First-principles data

Q: What does r²SCAN+rVV10 give for a (001) slab of monoclinic thallium gallium iodide TlGaI$_{4}$ (P2$_{1}$/c) (top layer I, then I, from the bulk band edges)?
A: The E$_{vac}$ − E$_{VBM}$ is 6.7 eV.